{"formula": "initially clean Cu(111) with 1.5 Br atoms added per nm²", "case": "recoil ejection of CuBr from the surface, kick along the outward normal to the group CuBr as a whole with ligands that it shared with its neighbours, which has 9 Cu-Cu and 2 Br-Cu bonds to the surface and whose Cu lies 2.02 Å below the highest atom, 0.66 nm² cell at 0 K, one trajectory after a recoil of 5.29 eV", "xc": "r2SCAN molecular dynamics", "Δz of CuBr at 217.18 fs [angstrom]": 3.55, "Δz of CuBr at 282.95 fs [angstrom]": 4.02}